DFT results

Calculations on As2 O9 Sr3 Zn1 [P3̄m1, no. 164] with the RPA on formation and cohesion (on r2SCAN's orbitals) (remark: from grey As) yield an E_f (RPA) of -2.297 eV/atom.
Calculations on Ti2TaSi2 [P4/mbm] with r2SCAN+DMFT at 600 K with a fixed double counting, paramagnetic yield a DMFT gap in the paramagnetic phase of 0.0 eV, a DMFT quasiparticle mass enhancement m*/m_b of 1.10, a Sommerfeld coefficient γ per formula unit from DMFT of 5.2 mJ/(mol K²), a maximum DMFT instantaneous local moment √⟨m_z²⟩ of 1.60 μ_B and a maximum persistent local moment μ_loc (one Cartesian component, paramagnetic DMFT) of 0.10 μ_B.
Calculations on a (110) slab of Y₁₂Ni₆Pb intermetallic [Im3̄, no. 204] with r2SCAN yield a specific surface energy of 1.14 J/m^2.
With HSE06, we obtain for sodium metaphosphate [P1̄, no. 2] a calculated minimum vertical gap between the valence and conduction bands of 7.33 eV.